When CuGaTe2 (I-42d) is measured, the electronic permittivity is 8 (298 K, from refractive index squared). According to r²SCAN, copper gallium ditelluride in No. 122 (remark: a coarse k-mesh leaves it low) has a high-frequency dielectric constant of 10.4.
When KCl (Fm-3m) is measured, the electronic permittivity is 2.13 (NaCl type). According to r²SCAN, muriate of potash in No. 225 (remark: a coarse k-mesh leaves it low) has a high-frequency dielectric constant of 2.3.
In the lab, In0.5Ga0.5Sb (alloy, F-43m) shows an electronic permittivity of 14.9 (polycrystal, 300 K, infrared reflectivity). According to HSE06, ordered In0.5Ga0.5Sb in No. 115 (remark: a coarse k-mesh leaves it low) has a high-frequency dielectric constant of 12.5.
At the r²SCAN level, MgGeAs2 in I-42d (remark: a coarse k-mesh leaves it low) shows a high-frequency dielectric constant of 9.4.
At the r²SCAN level, carborundum in P63mc (6H) (remark: a coarse k-mesh leaves it low) shows a high-frequency dielectric constant of 6.5.
Measurements on PbTe (Fm-3m) find an electronic permittivity of 32.8 (low temperature). According to r²SCAN, lead(II) telluride in No. 225 (remark: a coarse k-mesh leaves it low) has a high-frequency dielectric constant of 20.6.
According to r²SCAN, ordered Hg0.5Cd0.5Te in No. 115 (remark: a coarse k-mesh leaves it low) has a high-frequency dielectric constant of 10.2.
When TiO2 (P42/mnm) is measured, the electronic permittivity is 7.37 (rutile, weighted mean over directions). According to r²SCAN, titania in No. 136 (remark: a coarse k-mesh leaves it low) has a high-frequency dielectric constant of 7.0.